Simulation summary

PBEsol on r2SCAN+rVV10 geometries predicts that a shorted capacitor of polar (Pca21) HfO2 (111) between Ru(0001) electrodes (6 cation planes thick, hcp Ru strained to fit the film, abrupt single-domain model, polarization counted from cubic fluorite, polarized from bottom to top, with one O vacancy just above cation plane 1 from the bottom (by its place in the cubic fluorite), on a site that is threefold in the bulk, one per 45 Å², neutral cell) (remark: not checked against measurements; the vacancy moved to another sort of site, and these values are for that one) has an uncorrected E$_{form}$ per vacancy with μ set by O$_2$ at 0 K of 3.53 eV.